Calculated properties

When Cd2Zn2S3Se (space group Amm2) is calculated with LDA, the hole effective mass (harmonic mean over directions) is 0.258 m_0.